ZrTi2Tc2 intermetallic (I4/mmm, No. 139) by DFT (LDA) => total magnetic moment per atom 0.00 μB/atom
manganese iron aluminum carbide (Mn3Fe6Al3C2) (P4/mmm, No. 123) by DFT-r2SCAN => volumetric mass density 6.18 g/cm3, decomposition energy (negative if stable) 104 meV per atom, cohesive energy of the solid 4.62 eV/atom, density of states at the Fermi energy 0.69 per eV per atom
CsTa2O5F (I-4m2) by r2SCAN+rVV10 => total magnetic moment per atom 0.00 μB/atom
Li2HfF6 (P-31m) by DFT-r2SCAN => ε_inf 2.23, wavenumber of the lowest optical phonon at the Γ point 157 cm-1, maximum zone-center phonon frequency with LO-TO splitting 606 cm-1
lanthanum osmium iridium iodide (La2OsIrI) (P-6m2, No. 187) by r2SCAN+rVV10 => average volume per atom 28.8 Å3/atom
Zr2CCl2 (P-3m1) by DFT-r2SCAN => volumetric mass density 4.63 g/cm3, decomposition energy (negative if stable) -116 meV per atom, cohesive energy of the solid 6.06 eV/atom, density of states at the Fermi energy 0.28 per eV per atom
defect chalcopyrite CdIn2Te4 (I-4) by DFT-r2SCAN => electron effective mass m* 0.14 m₀; vs experiment: electron mass 0.15 m_e (approximate, thermoelectric power)
Li2GeF6 (P321, No. 150) by DFT-r2SCAN => modulus of rigidity (G) 28 GPa, Young's modulus of elasticity 71 GPa